Simulation summary

Task: estimate the PBEsol+D3(BJ) result for tetragonal RbCl$_2$ [#139].
Answer: lowest zone-centre optic mode frequency (negative when imaginary) 23.97 cm^-1

Q: What does r²SCAN+D3(BJ) give for ZrHfN2 [Pmma]?
A: The average volume per atom is 11.7 Å^3/atom.

Q: What does PBEsol give for hexagonal Mo$_2$SnN [#194]?
A: The heat of formation is -0.16 eV/atom.

Q: What does optB88-vdW give for monoclinic V$_8$NiPd$_2$Pt [#12]?
A: The mean density of states in a window of roughly ±0.4 eV centred on E$_F$ is 1.061 states/eV per atom.

Task: estimate the r2SCAN result for cubic Hg$_3$Cu [#221].
Answer: a-axis lattice constant 4.307 angstrom, crystallographic density D$_x$ 13.83 g/cm^3, mean nearest-neighbour (NN) spacing 3.046 angstrom and Hg–neighbour distance averaged over the 12 closest atoms 3.046 angstrom

Q: What does HSE06 give for orthorhombic ordered Hg$_{0.4}$Zn$_{0.6}$S$_{0.8}$Se$_{0.2}$ [#44] (keeping the Cd$_2$Zn$_3$S$_4$Se lattice)?
A: The theoretical bandgap is 1.53 eV.

Q: What does MACE-MPA-0 (machine-learned potential) give for tetragonal SrNi$_2$As$_2$ [#139] ((100)-plane biaxial strain: +3%)?
A: The energy relative to the unstrained structure is 12.06 meV per atom and the ⟨σ$_∥$⟩ (tension positive) is 3.343 GPa.

Q: What does r2SCAN give for trigonal Ti$_6$CN$_5$ [#162]?
A: The phonon-limited basal-plane resistivity at room temperature is 31.58 μΩ cm, the phonon-limited electrical resistivity ρ$_c$ at room temperature is 20.75 μΩ cm, the EPC constant λ is 0.449 and the mean free path of electrons at room temperature is 6.579 nm.